DFT results

[r²SCAN] AgIn5S8 (Pmma), no spin: B_0 = 71 GPa